First-principles data

hexagonal zirconium (Zr) (P6₃/mmc, hexagonal), Si interstitial | r2SCAN | magnetic moment of Si 0.0 μB | relaxation volume 20.3 Å³ | shortest Si-Zr distance 2.51 Å
cubic ruthenium aluminide (RuAl) (Pm-3m, cubic), Al-site Si at the (110) generalized stacking fault, at the energy maximum along the [001] slip path, | r2SCAN (remark: this method probably overstates the magnetism) | magnetic moment of Si (on the site nearest the fault plane) 0.01 μB | magnetic moment of Si (far from the fault) 0.00 μB
V2AlC (P63/mmc), Si on C's site | r2SCAN | magnetic moment of Si 0.0 μB | relaxation volume 13.3 Å³ | shortest Si-V distance 2.20 Å
hexagonal titanium (Ti) (P6₃/mmc, hexagonal), Si_Ti at the (0001) I2 stacking fault | r2SCAN (remark: this method probably overstates the magnetism) | magnetic moment of Si (on the site nearest the fault plane) 0.00 μB